DFT results

Within PBEsol, trigonal Al2Co2Si (P-3m1) (compare: elements) is found to have a PBEsol equilibrium volume of 12.64 A^3/atom and an E_form at the PBEsol level of -0.585 eV per atom. MnFeCo2 (P4/mmm) (compare: elements) was studied in PBEsol, where its PBEsol equilibrium volume equals 11.12 A^3/atom, its E_form at the PBEsol level equals 0.023 eV per atom and its PBEsol max. site moment equals 2.79 μB. Within PBEsol, AlZr2C MAX phase (P63/mmc) (compare: mixture) is found to have a PBEsol equilibrium volume of 16.99 A^3/atom and an E_form at the PBEsol level of -0.707 eV per atom. Within PBEsol, tetragonal Al2Co3Si (P4/mmm) (compare: elements) is found to have a PBEsol equilibrium volume of 10.98 A^3/atom, an E_form at the PBEsol level of -0.629 eV per atom and a PBEsol max. site moment of 0.48 μB.